Simulation summary

crystal, case, theory, remark, ¹⁷O C_Q [MHz], quadrupolar asymmetry parameter η_Q
amorphous InGaZnO4, "O atom (bonded to 1 In, 1 Ga and 1 Zn; 2.87 Å from the defect) at interstitial H (charge +1; as a hydroxyl; nearest metals In at 2.4 Å, Zn at 2.5 Å, Zn at 2.6 Å, In at 2.6 Å and Ga at 2.7 Å)", r2SCAN, such values missed their lab check; a learned potential made the glass, 5.37, 0.11